hexagonal ZnS (space group P6₃mc, hexagonal), slip by 1/3[11̄00] on the (0001) plane, glide-type plane, not shuffle by DFT (r2SCAN) -> slip vector length 2.198 Å
hexagonal SiC (space group P6₃mc, hexagonal), slip by 1/3[21̄1̄0] on the (0001) plane, 4H stacking, shuffle set, stretched 3% along the slip-plane normal, including the work done against that constant stress by DFT (r2SCAN) -> slip vector length 3.078 Å